First-principles data

Crystal  Space group  Theory  Bulk modulus B [GPa]
Rh₄CoAl₅  P4/mmm  SevenNet-0 (machine-learned potential)  188